Calculated properties

SCAN predicts that anatase HfO2 [I41/amd] has an energy relative to the fluorite phase of -59.72 meV atom⁻¹. LDA gives rutile-type ZrO2 an energy relative to the fluorite phase of 66.94 meV atom⁻¹. PBE gives cotunnite SrF2 an energy relative to the fluorite phase of 46.87 meV atom⁻¹. PBE gives CaF2 [P42/mnm, #136] (remark: doubtful: it includes the strain energy of another functional's geometry) an energy relative to the fluorite phase of 38.38 meV atom⁻¹. r²SCAN predicts that cotunnite-type ThO2 has an energy relative to the fluorite phase of 133.9 meV atom⁻¹. SevenNet-l3i5 (machine-learned potential) predicts that CoSi2 [P6/mmm, #191] has an energy relative to the fluorite phase of 661.9 meV atom⁻¹.